Computed values

When KMg₂Cd₂P₃ [R3̄m] is calculated with PBEsol (remark: doubtful), the electron effective mass is 0.09 m0.

When NaAgO [Cmme] is calculated with TASK, the electron effective mass is 1.24 m0.

We ran PBEsol on Fr2Ga2Sb2O [C2/m] (remark: doubtful: the gap is so narrow that the bands may be inverted) and found that its electron effective mass is 0.18 m0.

We ran r2SCAN on SrLiAs [P6₃/mmc] and found that its electron effective mass is 0.43 m0.

When MgBe3S2Te2 [Amm2] is calculated with HSE06, the electron effective mass is 0.36 m0.

When BaLi₂Se₂ [I4/mmm] is calculated with WC, the electron effective mass is 0.43 m0.

When PbTa2O6 [C2/m] is calculated with LDA+U, the electron effective mass is 0.89 m0.

When NaAlSnPbO₆ [R3] is calculated with TASK, the electron effective mass is 0.34 m0.